Cs₂Ca₂AsBi in P4mm was studied in mBEEF, where its CBM effective mass equals 0.22 m_e.

Sr₄SnTe₅ in I4/mmm (+1.5% [001] uniaxial strain, lateral dimensions fixed) was studied in r2SCAN, where its nearest-neighbor distance averaged over all atoms equals 3.316 angstrom, its minimum distance from Sn to its nearest neighbors equals 3.304 angstrom and its distance from Sn to its farthest first-shell neighbor equals 3.321 angstrom.